Simulation summary

Calculations on a neutral I vacancy in Cs2NbCl4I2 (I4/mmm) (36-atom cell, from the pure elements) with GGA-PBEsol yield a defect formation enthalpy ΔH_f of 2.09 eV.
With HSE, we obtain for Ag2CuZn3(010) (Cmmm, no. 65) (6.3 Å film) a work function φ of 4.41 eV.
Calculations on a neutral Bi vacancy in Ra2ZnBi2 (C2/c) (30-atom cell, from the pure elements) with HSE (remark: doubtful: it includes the strain energy of another functional's geometry) yield a defect formation enthalpy ΔH_f of 2.66 eV.
With OFR2, we obtain for a neutral Rh vacancy in Ta4Rh3 (P6/mmm) (28-atom cell) a density of states N(E) averaged over approximately E_F ± 0.4 eV of 0.793 states/eV per atom.
With r²SCAN, we obtain for Cd_Si in B20 RuSi (1 in 16) a unit-cell parameter a of 4.738 Å, a mean distance between the dopant and its 13 nearest neighbours of 2.780 Å and a change in average atomic volume of 1.901 %.
Calculations on neutral V_Al (site 2 of 3) in CuAl5 (P-6m2, no. 187) (24-atom cell, Cu-rich) with LAK (remark: doubtful: it includes the strain energy of another functional's geometry) yield a defect formation enthalpy ΔH_f of 0.55 eV.
With HISS, we obtain for neutral V_Ge (next to 2 Co and 4 Fe) in Fe5CoGe6 (P2/m, no. 10) (24-atom cell) a density of states N(E) averaged over approximately E_F ± 0.4 eV of 0.278 states/eV per atom, a spin polarization P close to the Fermi level of 8.06 %, a total magnetic moment per cell of 29.92 μ_B and a max. atomic spin moment m_s of 2.962 μ_B.
With GGA-PBEsol, we obtain for PbSe(11-20) (P63/mmc, no. 194) (8.4 Å film) a theoretical energy band gap of 0.67 eV. As measured, bulk PbSe (Fm-3m) has a band gap of 0.28 eV (300 K, direct).
With r²SCAN, we obtain for Pb4TeSO10 (Cm, no. 8) a crystallographic density D_x of 7.092 g/cm³, a ⟨d_NN⟩ of 1.894 Å, a unit-cell parameter a of 14.11 Å, a unit cell dimension b of 5.778 Å, a lattice parameter c of 7.266 Å and an angle β between the conventional lattice vectors a and c of 114.8 degrees.
Calculations on Sb_Se (site 2 of 7) in GeGa4Se7 (Pc, no. 7) (1 in 28) with HSE yield a theoretical width of the largest electronic gap close to E_F of 1.187 eV, a theoretical gap between the highest occupied and lowest unoccupied levels of 0.880 eV, a total magnetic moment per cell of 1 μ_B and a max. atomic spin moment m_s of 0.293 μ_B.
Calculations on Y4InSe3 (I4/mmm, no. 139) with WC yield a theoretical energy band gap of 0.00 eV.
With HSE06+D3(BJ), we obtain for neutral V_S (site 5 of 6) in TiMo3S6Te2 (P1, no. 1) (24-atom cell) a density of states N(E) averaged over approximately E_F ± 0.4 eV of 0.343 states/eV per atom.
With GGA-PBEsol, we obtain for Ga_N in AgBC4N4 (P-43m, no. 215) (1 in 16) a total magnetic moment per cell of 2 μ_B and a max. atomic spin moment m_s of 0.761 μ_B.
Calculations on BaPtGaSn2 (I4mm, no. 107) with rSCAN yield a density of states N(E) averaged over approximately E_F ± 0.4 eV of 0.354 states/eV per atom.
Calculations on Ti5WCo4(110) (P4/mmm, no. 123) (6.4 Å film) with r²SCAN yield a work function φ of 4.38 eV.
With HSE, we obtain for neutral Al_La in LaIrAl (Pnma, no. 62) (24-atom cell) a density of states N(E) averaged over approximately E_F ± 0.4 eV of 0.438 states/eV per atom.
With WC, we obtain for CaNb2Ru3 (P4/mmm, no. 123) a density of states N(E) averaged over approximately E_F ± 0.4 eV of 0.649 states/eV per atom.
Calculations on ZnO(001) (Pbca, no. 61) (8.4 Å film) with vdW-DF2 (remark: doubtful: it includes the strain energy of another functional's geometry) yield a surface energy γ of 1.22 J m-2.
Calculations on BaSrMgHgN (Pmmm, no. 47) with LDA yield a density of states N(E) averaged over approximately E_F ± 0.4 eV of 0.605 states/eV per atom.
Calculations on Ba_Mg (12-fold site) in anticotunnite Mg2Si (1 in 16) with SevenNet-l3i5 (machine-learned potential) yield a substitution energy of 0.04 eV.
Calculations on CaPtGe(100) (Imm2, no. 44) (8.6 Å film) with r²SCAN yield a density of states N(E) averaged over approximately E_F ± 0.2 eV of 0.395 states/eV per atom.
Calculations on Ir_Ta (site 2 of 2) in SrTa4O11 (P6322, no. 182) (1 in 8) with r2SCAN+rVV10 yield a theoretical width of the largest electronic gap close to E_F of 1.745 eV and a theoretical gap between the highest occupied and lowest unoccupied levels of 1.048 eV.
Calculations on neutral Cu_i in CaCu2Zn9 (P6/mmm, no. 191) (36-atom cell) with GGA-PBEsol yield a density of states N(E) averaged over approximately E_F ± 0.4 eV of 0.247 states/eV per atom.
With r²SCAN, we obtain for neutral V_Ag (site 2 of 6) in Ag11CuSn3Sb (Pmm2, no. 25) (32-atom cell, from the pure elements) a defect formation enthalpy ΔH_f of 0.16 eV.
Calculations on neutral Nb_i in AlNbCN (P3m1, no. 156) (36-atom cell) with r²SCAN yield a largest host-atom relaxation distance of 1.931 Å.
Calculations on TaWAs2 (Amm2, no. 38) with r²SCAN yield a theoretical energy band gap of 0.00 eV.
With GGA-PBEsol, we obtain for BaNiAuP(100) (P4/nmm, no. 129) (3.9 Å film) a surface energy γ of 0.86 J m-2.
With HSE, we obtain for RaAg2SnSe4(100) (I222, no. 23) (10.5 Å film) (remark: doubtful: the cells may differ in a second way, such as a distortion that only some of them made, so their differences needn't come from the stated change) a conduction band minimum below the vacuum level of 4.15 eV.
Calculations on ordered PbSnSe0.5TeS0.5 (Pm, no. 6) with PET-OMat-S (machine-learned potential) yield a compression modulus of 28 GPa.
With r²SCAN, we obtain for AuCuSi (F-43m, no. 216) a density of states N(E) averaged over approximately E_F ± 0.2 eV of 0.348 states/eV per atom and a Fermi velocity averaged over the Fermi surface of 11.58 10⁵ m/s.
Calculations on NbPd9Ag2 (P4/mmm, no. 123) with r²SCAN yield a unit-cell parameter a of 3.954 Å and a lattice parameter c of 11.84 Å.
With LDA, we obtain for Cd4S3Se (Pmmm) (remark: doubtful: it includes the strain energy of another functional's geometry) an enthalpy of formation of -0.54 eV atom⁻¹.